Crystal & System & Method & Remark & Thermodynamic transition level ε(+1/0) relative to the valence band maximum of amorphous Si3N4 [eV] \\
\hline
extra C atom at an interstitial site near the SiO2/Si3N4 interface & 1.3 Å into the amorphous SiO2 from interface 2, bonded to 1 N + 1 O + 1 Si at charge +2, bonded to 1 O + 2 Si at charge -2 & HISS & one site in one model; one charge is only metastable; the defect moves or rebonds away from this site; its depth differs with its charge; the same calculation in HSE06 missed its lab check & -0.17 \\